an isolated pair of neutral Sr and Tc atoms (lowest electronic state found, head-on collision, by centre-of-mass energy) was studied in scalar-relativistic CCSD(T) (remark: not checked against measurements; less sure, as one determinant describes the pair poorly), where its distance of closest approach at 1 eV equals 2.101 Å and its distance of closest approach at 3 eV equals 1.888 Å.